Calculations on FeCo3Ni8 (P-31m) with DFT-r2SCAN yield a volume per atom of 10.7 Å³/atom.